First-principles data

| Crystal | Symmetry | Case | Method | Remark | Result |
|---|---|---|---|---|---|
| tetragonal Cr-Mo-Pd compound CrMoPd8 | No. 83 | - | PBEsol | not the ground state | elastic constant C13 172.7 GPa; elastic constant C33 273.9 GPa; elastic constant C44 116.2 GPa; maximum atom-resolved spin moment 2.759 Bohr magnetons; Poisson's ratio from the Hill-averaged bulk and shear moduli 0.322; v_L (polycrystal) 5.239 km s⁻¹ |
| tetragonal RaAg2SiS4 | No. 121 | - | r2SCAN+D3(BJ) | - | average electron effective mass 0.25 m0 |
| orthorhombic PbHg4Se4Te | No. 44 | - | HSEsol | - | theoretical band gap 0.40 eV |
| triclinic Pd-Au-Cu-In compound PdAuCuIn | No. 2 | - | PBEsol+DMFT | - | largest long-lived d-shell local moment in the paramagnetic state 0.015 Bohr magnetons; largest instantaneous d-shell magnetic moment 0.650 Bohr magnetons; ratio of the quasiparticle effective mass to the band mass 1.008 |
| alpha-BaZrP2O8 | C2/m | - | r²SCAN | - | atomic volume 15.0 A^3/atom |
| CsZnAs | C2/m | at 2 GPa | r²SCAN | - | lattice parameter along the a axis 14.08 Å; b lattice parameter 4.145 Å; c-axis length 6.444 Å; density 4.978 g/cm3; average nearest-neighbor distance 2.799 Å; shortest As nearest-neighbour distance 2.401 Å |
| trigonal Ga2NAs | No. 156 | - | PBEsol | without LO-TO splitting | highest Γ-point phonon frequency 605 cm-1 |
| trigonal SnMg4SiO8 | No. 156 | - | PBEsol | - | formation energy -2.47 eV atom⁻¹ |
| tetragonal yttrium scandium antimonide YScSb | No. 129 | - | r²SCAN | - | atomic volume 25.6 A^3/atom |
| Mo3CuAl4 | P4/mmm | - | HSE06 | - | theoretical band gap 0.00 eV |
| hexagonal Mo-Ni compound MoNi3 | No. 194 | - | PBEsol | without LO-TO splitting | highest Γ-point phonon frequency 275 cm-1 |
| TiRh5 | Cmmm | -1% uniaxial strain along [001] | PBEsol | - | lowest zone-center optical phonon frequency (negative if imaginary) 141.6 cm-1 |
| Ba4Tl3InAs4 | Cm | - | r²SCAN | - | density 6.406 g/cm3; average nearest-neighbor distance 3.037 Å; lattice parameter along the a axis 23.33 Å; b lattice parameter 4.642 Å; c-axis length 8.041 Å; lattice angle β of the conventional cell 110.1 ° |
| CdSnS3 | R-3 | - | r2SCANh | - | theoretical band gap 1.57 eV |
| γ-CuTi-type AgTi | - | - | PET-MAD-S 1.6 (machine-learned potential) | without LO-TO splitting | highest Γ-point phonon frequency 306 cm-1 |
| orthorhombic ordered Ta0.5Nb0.5Mo4 | No. 65 | - | rVV10 | - | theoretical band gap 0.00 eV |
| Mo2S3Te | Pm | - | HSE06+D3(BJ) | - | theoretical band gap 1.07 eV |
| trigonal Pd-Ag compound PdAg2 | No. 164 | - | revTPSS | - | DOS near E_F (about ±0.2 eV) 0.400 states/eV per atom |
| Zr2BTe | R-3m | - | SOGGA | - | formation energy -0.82 eV atom⁻¹ |
| triclinic GaAl3CdZnO8 | No. 2 | - | r²SCAN | - | atomic volume 10.2 A^3/atom |
| cubic BNbO4 | No. 216 | biaxially strained by +1% in the (001) plane | r2SCAN+D3(BJ) | - | mean clamped-ion dielectric constant 2.698; mean long-wavelength refractive index 1.643; linear birefringence (e-ray index minus o-ray index) -0.017 |
| BeCdHgSe3 | Cm | - | PET-OMAD-S+D3(BJ) (machine-learned potential) | - | formation energy -0.43 eV atom⁻¹ |
| rhombohedral zinc cadmium tin oxide ZnCdSn2O6 | No. 146 | - | MACE-MPA-0 (machine-learned potential) | - | atomic volume 12.3 A^3/atom |
| tetragonal Ta-Ti compound Ta2Ti | No. 139 | - | r²SCAN | - | DOS near E_F (about ±0.2 eV) 1.780 states/eV per atom; average Fermi velocity 3.240 10⁵ m/s |